{"compound": "SiGe (110) (F-43m) with a ZnSiAs2 (110) (I-42d) overlayer", "method": "r2SCAN+rVV10 with dielectric-dependent hybrid r2SCAN band edges", "remark": "not checked against measurements", "VBO (ZnSiAs2 − SiGe) [eV]": -0.51, "CBO (ZnSiAs2 − SiGe) [eV]": 0.24}
{"compound": "Ge4As2Te7 (0001) (R-3m) with a SnS (100) (Pnma) overlayer", "method": "r2SCAN+rVV10 with HSE06 band edges", "remark": "this method missed its lab check", "VBO (SnS − Ge4As2Te7) [eV]": -0.26, "CBO (SnS − Ge4As2Te7) [eV]": 0.74}
{"compound": "AlInAs2 (001) (P-4m2) [zincblende (100)] with a ZnSnP2 (100) (I-42d) overlayer, fit 3", "method": "r2SCAN+rVV10 with HSE06 band edges", "remark": "not checked against measurements", "VBO (ZnSnP2 − AlInAs2) [eV]": -0.08}
{"compound": "BaCu2O2 (112) (I4_1/amd) with a ZnSb (010) (Pbca) overlayer", "method": "r2SCAN+rVV10 with HSE06 band edges", "VBO (ZnSb − BaCu2O2) [eV]": 1.58, "CBO (ZnSb − BaCu2O2) [eV]": -0.43}